Simulation summary

compound; symmetry; functional; remark; result; experiment
L10 CrPt; P4/mmm; r2SCAN meta-GGA; -; "maximum local moment m_max 3.06 μB; magnetic polarization J 0.00 T; absolute spin polarisation at the Fermi level 0.0 %; energy of the lowest non-ferromagnetic order relative to the ferromagnetic state -429 meV per magnetic atom"; CrPt (CuAu (L1_0) type, P4/mmm): ordered moment 2.24 μB (for Cr, 298 K, neutron diffraction)
LiGdS2; R-3m, #166; r2SCAN meta-GGA; -; "maximum local moment m_max 6.96 μB; magnetic polarization J 0.00 T; energy of the lowest non-ferromagnetic order relative to the ferromagnetic state -2 meV per magnetic atom"; -
Cs2CrF6; Fm-3m, #225; r2SCAN+U; the magnetic order is undecided; "maximum local moment m_max 1.63 μB; magnetic polarization J 0.13 T; energy of the lowest non-ferromagnetic order relative to the ferromagnetic state 0.0 meV per magnetic atom"; -
LiMn2BO4; Pc, #7; r2SCAN meta-GGA; -; "maximum local moment m_max 3.89 μB; magnetic polarization J 0.00 T; energy of the lowest non-ferromagnetic order relative to the ferromagnetic state -203 meV per magnetic atom"; -